DFT results

| Compound | Symmetry | System | Functional | Result |
|---|---|---|---|---|
| (1 1 0) In₄HgSe₃ surface | Pmn2₁, No. 31 | film thickness 12.0 Å | HSE06 hybrid DFT | calculated energy band gap 0.72 eV |
| kotulskite (PdTe) | P63/mmc | S substituting for Te, 1 in 16 | BEEF-vdW | N(E) within ~0.4 eV of EF 0.571 states/eV per atom |
| Rb2PbGe2Se4 | C2/m | - | HSE06 hybrid DFT | formation enthalpy -0.69 eV per atom |
| (0 1 0) HgZn₂SSe₂ surface | Imm2, No. 44 | film thickness 4.0 Å | HISS | electron affinity (EA) 3.42 eV |